First-principles data

reaction Ir(MeCp)(cod)* → Ir(cyclo[C(CH2)CHCHCHCH])(cod)* + H* on Ir(111) precovered with 5.6 NH per nm², 1.61 nm² cell, cod: 1,5-cyclooctadiene
functional: optB88-vdW//rev-vdW-DF2
remark: the same calculation in rev-vdW-DF2 missed its lab check on clean surfaces' barriers; the layer has a lower arrangement that the search missed; the barrier may be too high, as the path starts above the reactants' lowest state; the search may have missed a lower arrangement of the layer
forward activation barrier from the adsorbed reactant: 1.39 eV

the reaction HCOOH* → COOH* + H* on Ru(10-15) precovered with 0.6 cymene per nm², 1.69 nm² cell, cymene: p-cymene
functional: optB88-vdW//rev-vdW-DF2
remark: the same calculation in rev-vdW-DF2 missed its lab check on clean surfaces' barriers; an adsorbed state may be short-lived; the search may have missed a lower arrangement of the layer
forward activation barrier from the adsorbed reactant: 0.40 eV

MoO₂Cl₂(a) → MoO₂Cl(a) + Cl(a) on the Mo(321) surface with a preadsorbed chlorine density of 7.2 atoms/nm², slab cell with a surface area of 1.11 nm²
functional: rev-vdW-DF2
remark: this method missed its lab check on clean surfaces' barriers; the layer rearranges into a higher form than its reference, and a lower one may exist; the saddle is mainly another motion than the bond's breaking
forward activation barrier from the adsorbed reactant: 0.52 eV
energy of the activated complex relative to the reactant in the gas phase: -2.88 eV

the reaction CHC(O)CHCC* → CHCCHCC* + O* on Al/Ru-terminated RuAl(110)
functional: optB88-vdW//rev-vdW-DF2
remark: the same calculation in rev-vdW-DF2 missed its lab check
forward activation barrier from the adsorbed reactant: 0.67 eV

the reaction RhCl(CO)2* → RhCl(CO)* + CO* on Rh(211) precovered with 11.2 H per nm², 1.07 nm² cell
functional: r2SCAN+rVV10//rev-vdW-DF2
remark: the same calculation in rev-vdW-DF2 missed its lab check on clean surfaces' barriers; the barrier may be too high, as the path starts above the reactants' lowest state; the slab's lower magnetic state isn't used
forward activation barrier from the adsorbed reactant: 0.23 eV
ΔE_a,app (covered − clean), with gas-phase reference states: 0.88 eV

the reaction SiH2I2* → SiHI2* + H* on Si-terminated CoSi2(111) precovered with 9.0 Cl per nm², 1.12 nm² cell
functional: r2SCAN+rVV10//rev-vdW-DF2
remark: the same calculation in rev-vdW-DF2 missed its lab check on clean surfaces' barriers; the surface itself rearranges; the layer rearranges into a higher form than its reference, and a lower one may exist; may include a further rebuilding of the surface
forward activation barrier from the adsorbed reactant: 2.71 eV
activation energy of the reverse reaction from the separately adsorbed products: 2.00 eV
energy of the activated complex relative to the reactant in the gas phase: 2.31 eV

reaction Ni(CO)4* → Ni(CO)3* + CO* on Ni-terminated δ-Ni2Si(100) (axes b < a < c) precovered with 22.9 Ni per nm², slab cell with a surface area of 1.05 nm²
functional: RPBE//rev-vdW-DF2
remark: it may split as it lands
forward activation barrier from the adsorbed reactant: 0.00 eV

reaction Zr(N(CH3)2)2(Cp)* → Zr(N(CH3)2)(Cp)* + N(CH3)2* on Al-terminated D023-ZrAl3(110)
functional: optB88-vdW//rev-vdW-DF2
remark: the same calculation in rev-vdW-DF2 missed its lab check
forward activation barrier from the adsorbed reactant: 0.80 eV

the reaction CCCC(CF2)O* → CCCC(CF)O* + F* on Al/Cu-terminated θ-CuAl2(101)
functional: rev-vdW-DF2
remark: this method missed its lab check; the surface itself rearranges
forward activation barrier from the adsorbed reactant: 0.25 eV

MoO₂Cl₂* dissociation to MoOCl₂* + O* on the (110) face of Si-terminated Mo₃Si carrying 3.7 N(CH₃)₂ per nm², slab cell with a surface area of 1.35 nm²
functional: optB88-vdW//rev-vdW-DF2
remark: the same calculation in rev-vdW-DF2 missed its lab check on clean surfaces' barriers; the layer rearranges into a higher form than its reference, and a lower one may exist; the search may have missed a lower arrangement of the layer
forward activation barrier from the adsorbed reactant: 0.56 eV
energy of the activated complex relative to the reactant in the gas phase: -1.97 eV
ΔE_a,app (covered − clean), with gas-phase reference states: 0.28 eV

reaction Co(tmeda)Cl2* → Co(CH3N(CH2)CH2CH2N(CH3)CH3)Cl2* + H* on Co/Si-terminated CoSi(100) precovered with 6.4 Cl per nm², 1.56 nm² cell, tmeda: tetramethylethylenediamine
functional: rev-vdW-DF2
remark: this method missed its lab check on clean surfaces' barriers; the barrier may be too low, as DFT didn't follow the whole path
forward activation barrier from the adsorbed reactant: 1.29 eV

elementary step CH₃N(CH₃)CH₂CH₂NCH* + * → CH₃N(CH₃)CH₂CH₂N* + CH* on Al-terminated Ni₂Al₃(101̄1)
functional: rev-vdW-DF2
remark: this method missed its lab check
forward activation barrier from the adsorbed reactant: 1.30 eV